Simulation summary

[transition-state theory on rev-vdW-DF2//r²SCAN+rVV10] Si(001)-(2×1):Cl surface, apart from the reacting sites, reaction GeH3CH3(g) → GeH2CH3* + H* (dissociative adsorption) at the two atoms of one dimer (bare Si and bare Si), 2.36 nm² cell (remark: r2SCAN+rVV10 missed its lab check on barriers): log10 k_ads→TS (k in s⁻¹) at 1000 °C = 11.7